Calculated properties

Within r2SCAN on HSE06 geometries, Y on Ge's site in rutile GeO2 [P42/mnm] (charge +1, spin 1, about C2v symmetry, nucleus: Ge with 6 O at 1.88 to 1.92 Å, 4.3 Å from the atom with the most spin, mean of 4 alike) is found to have a quadrupole coupling eQVzz/h of ⁷³Ge of 15.8 MHz and a net spin on the atom (in its Voronoi cell) of -0.001 electrons.